| compound | symmetry | system | method | remark | result |
|---|---|---|---|---|---|
| c-elemental silicon | - | Li–Pt complex (Li_{i}–Pt_{Si}), net spin 0 μB at charge +1 and 1 μB at charge 0 | DFT (r2SCAN) | the spin is unsure; from an extrapolated curve; such barriers missed their lab check, and real ones can be far lower | height of the crossing point above the initial-state minimum in the configuration coordinate diagram, electron capture at q = +1 0.54 eV; ΔEb for hole capture, q = 0 (classical, from potential energy curves along the configuration coordinate) 0.19 eV |
| ditantalum carbide | P-3m1, #164 | vacancy-mediated Be diffusion, on Ta's site, paired with a vacancy of Ta | RPBE on r2SCAN geometries | not checked against measurements; activation energies built on it missed their lab check | migration barrier within the (001) plane 3.24 eV; upper bound on the 3D migration barrier 4.98 eV; highest transition-state energy among the impurity hops, referenced to the ground-state impurity–vacancy complex 1.34 eV |
| gas-phase protolysis Cu(dmap)2 + CH3OH → Cu(CH3O)(dmap) + Hdmap | - | Hdmap: 1-dimethylamino-2-propanol, dmap: 1-dimethylamino-2-propoxide | PBE0-D3(BJ)//ωB97X-D3(BJ) | the same calculation in ωB97M-V missed its lab check on transition metals' reaction enthalpies | reaction enthalpy ΔHr (298 K) 85.1 kJ/mol |
| buckled-dimer Si0.5Ge0.5(100)p(2×2) surface without adsorbates | - | C atom (in C8H13Pt; bonded to 3 C) of reacted Pt(MeCp)Me3 (split into C8H13Pt (on Ge and Si) and CH3 (on Si)), coverage 0.82 per nm² | r2SCAN on r2SCAN+rVV10 geometries | one random arrangement of the alloy; other products may be lower | Bader charge on C in the ground state -0.12 e |